First-principles data

The (0001) surface of Co3PtNi3 (space group P63/m) (6.1 Å film) was studied in r2SCAN, where its surface energy σ equals 2.04 J/m2.